Simulation summary

## cesium rubidium copper phosphide Cs$_3$RbCu$_2$P$_2$ (Pm), -2.4% biaxial strain in the (100) plane
GGA-PBEsol results
min. optical phonon freq. at Γ (imag. as negative): 41.67 cm-1

## magnesium cadmium zinc sulfide Mg$_3$CdZn$_4$S$_8$ (P3m1)
DD-r2SCANH results
calculated lowest direct bandgap: 3.638 eV

## rubidium lithium aluminum fluoride Rb$_2$LiAlF$_6$ (P$\bar{3}$m1), -2% biaxial strain in the (11-20) plane
r²SCAN results
calculated lowest direct bandgap: 8.336 eV

## MAX-phase AlCHf$_2$
r²SCAN results
mass density: 9.934 g cm⁻³
mean NN distance: 2.446 Å
lattice parameter a: 3.264 Å
lattice parameter c: 14.35 Å
⟨d⟩ from the Al site to its 12 NNs: 3.134 Å
experimental value: density 9.94 g/cm³ (theoretical density from lattice parameters), a = 3.28, c = 14.36 Å

## Zn3Te2Cl2 (I213)
r²SCAN results
remark: without LO-TO splitting
maximum zone-center phonon frequency (no LO-TO splitting): 244 cm-1

## Nb2CrCN2 (Pm)
optPBE-vdW results
volume: 10 Å³/atom

## Mg3HgZn4Se8 (P3m1)
r²SCAN results
enthalpy of formation: -1.0 eV atom⁻¹

## cadmium zinc selenide Cd$_6$ZnSe$_7$ (R3m)
Stillinger-Weber (force field) results
min. optical phonon freq. at Γ (imag. as negative): 27.95 cm-1